{"compound": "MoSe2", "system": "sheet, -1% biaxial strain in its plane", "method": "Stillinger-Weber (force field)", "ΔE vs. the undeformed cell [meV per atom]": 2.718, "average in-plane stress (tensile positive) [N/m]": -1.410}
{"compound": "HfTiV2O8", "space_group": "P2", "system": "-1.6% biaxial strain parallel to (001)", "method": "PBE", "remark": "doubtful", "ΔE vs. the undeformed cell [meV per atom]": 5.563}
{"compound": "HfZrO4", "space_group": "P21", "system": "-3.6% biaxial strain in the (001) plane", "method": "CHGNet 0.3.0+D3(BJ) (machine-learned potential)", "ΔE vs. the undeformed cell [meV per atom]": 27.54, "⟨σ_∥⟩ (tension positive) [GPa]": -10.58}
{"compound": "PbSnSSe", "space_group": "P4/mmm", "system": "-1% [110] uniaxial strain", "method": "PBE", "ΔE vs. the undeformed cell [meV per atom]": 1.101, "axial stress under uniaxial loading (tensile positive) [GPa]": -1.284}
{"compound": "ordered Ge0.25Si0.75O2", "space_group": "C2", "system": "-2.25% biaxial strain parallel to (001)", "method": "PET-OMat-S+D3(BJ) (machine-learned potential)", "ΔE vs. the undeformed cell [meV per atom]": 2.784, "⟨σ_∥⟩ (tension positive) [GPa]": -1.479}
{"compound": "NiAgCu2", "space_group": "R3m", "system": "+2% uniaxial strain along [0001], other dimensions held", "method": "EAM (force field)", "ΔE vs. the undeformed cell [meV per atom]": 3.346, "axial stress under uniaxial loading (tensile positive) [GPa]": 3.950}
{"compound": "WMoS2Se2", "space_group": "P3m1", "system": "+2.4% biaxial strain in the (0001) plane, other dimensions held", "method": "GFN1-xTB (tight binding)", "ΔE vs. the undeformed cell [meV per atom]": 12.45, "⟨σ_∥⟩ (tension positive) [GPa]": 4.327}
{"compound": "Zn5S3SeTe", "space_group": "Imm2", "system": "under biaxial strain of -1.5% in the (001) plane, other dimensions fixed", "method": "Stillinger-Weber (force field)", "ΔE vs. the undeformed cell [meV per atom]": 6.888, "⟨σ_∥⟩ (tension positive) [GPa]": -3.446}
{"compound": "SiO2", "space_group": "P6222", "system": "-0.75% biaxial strain in the (10-10) plane", "method": "PBE", "ΔE vs. the undeformed cell [meV per atom]": 1.029, "⟨σ_∥⟩ (tension positive) [GPa]": -1.540}
{"compound": "HfZr2TiN4", "space_group": "Pmm2", "system": "-2% biaxial strain parallel to (001)", "method": "PET-MAD-S 1.6 (machine-learned potential)", "ΔE vs. the undeformed cell [meV per atom]": 16.62, "⟨σ_∥⟩ (tension positive) [GPa]": -12.11}
{"compound": "KNaAl2Te4", "space_group": "I422", "system": "-1.5% [001] uniaxial strain", "method": "vdW-DF-cx", "ΔE vs. the undeformed cell [meV per atom]": 1.298, "axial stress under uniaxial loading (tensile positive) [GPa]": -0.954}
{"compound": "lead fluosilicate", "space_group": "R-3", "system": "-0.5% biaxial strain parallel to (10-10)", "method": "SevenNet-0 (machine-learned potential)", "ΔE vs. the undeformed cell [meV per atom]": 0.092, "⟨σ_∥⟩ (tension positive) [GPa]": -0.182}
{"compound": "BaSrTi2O6", "space_group": "Pm", "system": "+3% uniaxial strain along [100], other dimensions held", "method": "rigid-ion Morse (force field)", "remark": "doubtful", "ΔE vs. the undeformed cell [meV per atom]": 7.559, "axial stress under uniaxial loading (tensile positive) [GPa]": 6.163}
{"compound": "ferroelectric orthorhombic hafnium dioxide", "system": "+3% biaxial strain parallel to (001)", "method": "PBEsol", "ΔE vs. the undeformed cell [meV per atom]": 26.40, "⟨σ_∥⟩ (tension positive) [GPa]": 12.24}
{"compound": "SnSiGe2O8", "space_group": "P-1", "system": "+0.5% biaxial strain parallel to (001)", "method": "rigid-ion Morse (force field)", "ΔE vs. the undeformed cell [meV per atom]": 0.723, "⟨σ_∥⟩ (tension positive) [GPa]": 2.346}
{"compound": "RbKNb2O6", "space_group": "P4/mmm", "system": "uniaxially strained by +1.6% along [001], zero transverse strain", "method": "SevenNet-l3i5 (machine-learned potential)", "ΔE vs. the undeformed cell [meV per atom]": 3.810, "axial stress under uniaxial loading (tensile positive) [GPa]": 5.483}
{"compound": "HfZrSe2Te2", "system": "sheet, +6% uniaxial strain along a shortest lattice vector", "method": "PET-MAD-S 1.6 (machine-learned potential)", "ΔE vs. the undeformed cell [meV per atom]": 24.38, "uniaxial stress as force per unit width (positive for tension) [N/m]": 2.842}
{"compound": "ReWMo2O12", "space_group": "I4mm", "system": "+2.4% [001] uniaxial strain", "method": "MACE-MPA-0 (machine-learned potential)", "ΔE vs. the undeformed cell [meV per atom]": 2.735, "axial stress under uniaxial loading (tensile positive) [GPa]": 2.319}
{"compound": "NbP", "space_group": "I41md", "system": "-3% biaxial strain in the (100) plane", "method": "PBE", "ΔE vs. the undeformed cell [meV per atom]": 28.30, "⟨σ_∥⟩ (tension positive) [GPa]": -9.711}
{"compound": "Li3PS4", "space_group": "I-42m", "system": "+1% uniaxial strain along [110]", "method": "PET-OMat-S (machine-learned potential)", "ΔE vs. the undeformed cell [meV per atom]": 0.168, "axial stress under uniaxial loading (tensile positive) [GPa]": 0.232}
{"compound": "silicon(IV) bromide", "space_group": "P21/c", "system": "+0.75% [001] uniaxial strain", "method": "PET-MAD-S 1.6+D3(BJ) (machine-learned potential)", "ΔE vs. the undeformed cell [meV per atom]": 0.062, "axial stress under uniaxial loading (tensile positive) [GPa]": 0.077}
{"compound": "CsK2ScV2O8", "space_group": "P-3m1", "system": "-3% [11-20] uniaxial strain", "method": "PET-OMat-S+D3(BJ) (machine-learned potential)", "ΔE vs. the undeformed cell [meV per atom]": 5.124, "axial stress under uniaxial loading (tensile positive) [GPa]": -3.397}
{"compound": "GaAl2B2As5", "space_group": "Imm2", "system": "-2% [100] uniaxial strain", "method": "MACE-MPA-0+D3(BJ) (machine-learned potential)", "ΔE vs. the undeformed cell [meV per atom]": 2.345, "axial stress under uniaxial loading (tensile positive) [GPa]": -1.967}
{"compound": "cubic perovskite barium titanium oxide", "system": "under biaxial strain of +3% in the (001) plane, other dimensions fixed", "method": "PBE", "ΔE vs. the undeformed cell [meV per atom]": 24.93, "⟨σ_∥⟩ (tension positive) [GPa]": 9.573}